Computed values

crystal & system & theory & remark & ¹⁷O quadrupole coupling C_Q (eQV_zz/h) [MHz] & quadrupolar asymmetry \\
\hline
amorphous InGaZnO$_4$ generated with a cooling rate of 270 K/ps & O atom (neighbours Zn at 1.92 Å (which has 5 O), Zn at 1.97 Å (4 O), In at 2.02 Å (5 O); 3.97 Å from the defect) at an O vacancy holding one H (charge -1; as H on metal; the missing O was bonded to 1 In, 1 Ga and 1 Zn; nearest metals Zn at 1.5 Å, Ga at 2.0 Å, In at 2.8 Å, In at 3.2 Å and Ga at 3.3 Å) & HSE06 on r2SCAN geometries & such values missed their lab check; a learned potential made the glass; it may ionize in a larger cell; metals trap two of the electrons, and in HSE06 such forms are almost never as stable as charge +1; the sign means little, as η is near 1 & -2.77 & 0.86 \\